Calculated properties

crystal  case  theory  remark  energy of the transition state less that on the clean surface, both relative to the gas [eV]
reaction SiH₃N(CH₃)₂* → N(CH₃)₂* + SiH₃* on the Co/Si termination of CoSi(100) precovered by acac at 2.6 per nm²  1.56 nm² cell, acac: acetylacetonate  optB88-vdW//rev-vdW-DF2  the same calculation in rev-vdW-DF2 missed its lab check on clean surfaces' barriers; only an estimate, as no saddle converged; it binds differently on the clean surface; the clean surface's cell may differ in width  1.89
reaction IrCl(CO)3* → IrCl(CO)2* + CO* on Si-terminated IrSi(011) (axes b < a < c) precovered with 19.1 Ir per nm²  lateral cell area: 1.57 nm²  rev-vdW-DF2  this method missed its lab check on clean surfaces' barriers; the clean surface's value is doubtful  -0.62
surface step Si₂H₆* + Br* → SiH₃SiH₂* + HBr* on the Si-terminated Mo₃Si(110) surface carrying 7.4 preadsorbed Br per nm²  lateral cell area: 1.35 nm²  r2SCAN+rVV10//rev-vdW-DF2  the same calculation in rev-vdW-DF2 missed its lab check on clean surfaces' barriers; the layer rearranges into a higher form than its reference, and a lower one may exist; the barrier may be too low, as DFT didn't follow the whole path; it binds differently on the clean surface  3.04
reaction Ru(Me-amd)2(CO)2* → Ru(Me-amd)(CO)2* + Me-amd* on Ru(0001) precovered with 4.4 C2H5 per nm²  1.59 nm² cell, Me-amd: N,N'-dimethylacetamidinate  rev-vdW-DF2  this method missed its lab check on clean surfaces' barriers; the layer rearranges into a higher form than its reference, and a lower one may exist; the search may have missed a lower arrangement of the layer; the clean surface was searched harder than the layer; DFT didn't follow the whole path; it binds differently on the clean surface  2.88
reaction Mo(CH2CHCH2)Cp(CO)2* + O* → Mo(CH2CHCH)Cp(CO)2* + OH* on Mo(110) precovered with 4.6 O per nm²  lateral cell area: 1.75 nm²  rev-vdW-DF2  this method missed its lab check on clean surfaces' barriers; the clean surface's cell may differ in width; it binds differently on the clean surface  0.45
H₂* dissociation to 2 H* on Cp/Ir(111) at 2.5 Cp/nm²  lateral cell area: 1.61 nm²  optB88-vdW//rev-vdW-DF2  the same calculation in rev-vdW-DF2 missed its lab check on clean surfaces' barriers; the saddle is mainly another motion than the bond's breaking; the clean surface's cell may differ in width; the clean surface's value is doubtful  0.10
reaction Cu(P(CH3)3)(acac)* → Cu(acac)* + P(CH3)3* on Al-terminated θ-CuAl2(001) precovered with 5.5 CH3 per nm²  1.83 nm² cell, acac: acetylacetonate  optB88-vdW//rev-vdW-DF2  the same calculation in rev-vdW-DF2 missed its lab check on clean surfaces' barriers; the saddle has no imaginary mode on a rigid slab; the surface itself rearranges; the layer rearranges into a higher form than its reference, and a lower one may exist; the clean surface was searched harder than the layer; the clean surface's value is doubtful; further bonds break past the saddle  1.77
elementary step SiH₂I₂(ads) → SiHI₂(ads) + H(ads) on CsCl-structured RuSi(110) terminated by both Ru and Si, at a trimethylenemethane precoverage of 2.1 nm⁻²  0.97 nm² cell, tmm: trimethylenemethane  rev-vdW-DF2  this method missed its lab check on clean surfaces' barriers; the surface itself rearranges; the layer rearranges into a higher form than its reference, and a lower one may exist; the barrier may be too low, as DFT didn't follow the whole path; the clean surface's value is doubtful  0.38